Simulation summary

formula, symmetry, case, functional, remark, result
Si-terminated CoSi2(111)/N-terminated TaN(0001) (WC type) coincidence interface with Mo on the Co site, -, "areal solute density 1/0.86 nm⁻², commensurate 7:12 surface cells, θ = 10.9°, ε(TaN) = -2.2%, -2.2%", DFT-r2SCAN, "this method missed its lab check; an idealized interface, with no sites tried inside the TaN; a lower structure may exist; the clean interface may be only metastable; the conductor would break within itself first; the fracture surfaces are metastable", "solute-induced change in the work of separation per solute atom in the Rice-Wang model, solute on the CoSi2 side after fracture (negative = embrittling) 1.44 eV; ΔW_sep (solute on the CoSi2 fracture surface) 0.27 J m-2"
a 4-layer stack of GaS in AbbA BccB CaaC AccA stacking, -, "sites lettered from the bottom, anions in capitals", optB86b-vdW, not checked against measurements; this method probably binds layers somewhat too strongly, interlayer binding energy per interface 19.23 meV/Å²
aqueous acid hydrolysis (H3O⁺) of the Si-O bond joining Si(C2H5)(CH3)2 and OSiH3 in a silylated-oxide or low-k-film cluster model, -, "direct mechanism with no adduct intermediate, 3 additional explicit waters, etchant concentration 1 mol/L", r2SCAN-D4/SMD//B3LYP-D4, "this method missed its lab check; probably too high, as the hydronium must stay beside the bond", activation free energy at 25 °C (largest rise from the reactants or any earlier minimum) 106.1 kJ/mol; log10 of the per-bond transition state theory rate in s⁻¹ at 25 °C in 1 M etchant -5.8
surface reaction SiBr2N(CH3)2* → N(CH3)2* + SiBr2* on the Si termination of HfSi(210) indexed with b < c < a, -, -, harmonic transition-state theory on rev-vdW-DF2, "this method missed its lab check on barriers; a bond is so stretched that an adsorbate may be little more than its pieces; the barrier may be far too high, as the path may not begin at the reactant's lowest pose", log10 of the forward rate coefficient in s⁻¹ at 200 °C 1.3; log10 of the forward rate coefficient in s⁻¹ at 300 °C 3.4; log10 of the forward rate coefficient in s⁻¹ at 400 °C 4.9
"Si0.5Ge0.5(100) with all dimers as OH–Si–Ge–H, alternating in orientation along the row", -, "N atom (in C8H26N4Sn; bonded to H, 2 C and Sn; donating an H bond to O; N-C 1.46 Å, N-Sn 2.30 Å) of reacted Sn(NMe2)4 (turned into C8H26N4Sn (with H2 from the slab, on Ge)), 0.82 nm⁻² coverage", r2SCAN on r2SCAN+rVV10 geometries, one random arrangement of the alloy; other products may be lower, "ground-state Bader charge of N -1.25 e; Bader atomic charge q(N) in the core-hole final state, hole charge counted -1.23 e; adsorbate's uptake of Bader electrons in response to core ionisation (overstates the charge transfer) 0.28"
"hydroxylated bixbyite In2O3(111), with 3.4 bridging OH per nm²", -, "surface O atom (bonded to 2 In, and to C of the adsorbate; 0.7 Å below the adsorbate-free surface's top heavy atom) beside intact adsorbed HCOOH, coverage 0.56 per nm²", r2SCAN ΔSCF on r2SCAN+rVV10 geometries, "at best metastable, as a reacted form is lower", "O 1s BE (vs. E_vac of the adsorbate-free surface, one-point calibration to experiment) 535.27 eV; O 1s BE shift from the substrate signal 1.40 eV; initial-state component of the O 1s binding energy shift with respect to the substrate line 0.61 eV; O 1s XPS shift due to final-state effects, measured from the substrate's own peak 0.79 eV"
zirconium diboride, No. 191, "vacancy-mediated rhodium diffusion, Zr-site substitutional–vacancy pair, vacancy also on the Zr site", PBEsol on r2SCAN geometries, not checked against measurements; activation energies built on it missed their lab check, "barrier to migration parallel to the (001) plane 4.88 eV; E_saddle,max (solute hops) − E_min (solute–vacancy pair) 2.67 eV"
reaction Mo((CH3)3CN)2Cl2* → Mo((CH3)3CN)2Cl* + Cl* on Mo(110) precovered with 6.8 Cl per nm², -, in-plane cell area 1.75 nm², r2SCAN+rVV10//rev-vdW-DF2, the same calculation in rev-vdW-DF2 missed its lab check on clean surfaces' barriers; a ligand has nearly left the adsorbed molecule; an earlier saddle may be higher, activation energy (Ea) relative to the adsorbed reactant state 0.38 eV
a bilayer of SnSSe (S-Sn-Se from the bottom) on GaSe in AbbA BcA stacking, -, "sites lettered from the bottom, anions in capitals, strained to a common lattice", r2SCAN+rVV10, not checked against measurements, "highest valence-band energy minus the top-side vacuum energy, at 0.21 of the way from the Γ point to the K point -5.781 eV; layer 1 contribution to the VBM (layers counted from the bottom) 91 %; layer 2 contribution to the VBM (layers counted from the bottom) 9 %; conduction band minimum at M relative to the top vacuum level -5.083 eV; contribution of layer 1 from the bottom to the conduction band minimum 3 %; contribution of layer 2 from the bottom to the conduction band minimum 97 %"
amorphous gallium zinc oxide with an atomic Ga:Zn ratio of 2:1, -, "Ga atom (bonded to 5 O; 2.77 Å from the defect) at interstitial H (charge -1; as a hydroxyl; nearest metals Ga at 2.5 Å, Zn at 2.5 Å, Zn at 2.5 Å, Zn at 2.6 Å and Ga at 2.7 Å)", DFT-r2SCAN, "not checked against measurements; a learned potential made the glass; metals trap two of the electrons; includes a lasting rearrangement of the glass; without the cell's charged background, about 0.2 eV higher per unit of positive charge; with the core hole its sign may differ", "initial-state Ga 1s core-level binding energy shift relative to the Ga average in the defect-free film 0.18 eV; ΔEB(Ga 1s, initial state) with respect to the same site in the defect-free cell 0.09 eV"
6-cation-layer rutile (P42/mnm) SnO2(110) slab in vacuum, -, "2×1 cell, bare, 1 Ti_Sn per 43 Å² cell, dopants in the second cation layer", one-shot HSE06 on r2SCAN+rVV10 orbitals and geometries, not checked against measurements; the k-mesh can miss a band edge, ionization potential (IP) at the face nearest the dopants 8.70 eV; energy from the valence band maximum to the vacuum level at the far face 8.54 eV; χ (dopant-side surface) 6.32 eV; E_vac − E_CBM at the far surface 6.17 eV; calculated bandgap energy (counting any surface states) 2.37 eV
pristine Au(111), -, "surface Au atom (bonded to 9 Au, and to Mo of the adsorbate; level with the adsorbate-free surface's top heavy atom; one of 2 alike) beside the adsorbed product of the step MoO2Cl2 → MoO2Cl* + Cl*, 0.86 nm⁻² coverage", RPBE ΔSCF on r2SCAN+rVV10 geometries, "its lab check passed, but had no case like this; the real surface's full reconstruction is left out; the product may have lower forms", Au 4f7/2 core-level binding energy relative to EF (calibrated against one experimental peak) 83.71 eV; Au 4f7/2 BE shift from the substrate signal -0.23 eV